α-cristobalite SiO2(101) slab bearing 4.9 single silanols (≡Si-OH) per square nanometer of surface, band of the symmetric C-H stretch of CH3 bonded to N (2 modes per cell) at the reacting site before the step O-Hf(C5H5)(NMe2)(OH)* + H2O → O-Hf(C5H5)(OH)2* + HNMe2 (earlier: HfCp(NMe2)3 binds at O-H and loses NMe2 as HNMe2, then H2O replaces the grafted group's NMe2 with OH, releasing HNMe2), 1.6 nm² cell | rev-vdW-DF2 | average length of the stretching bonds: 1.109 Å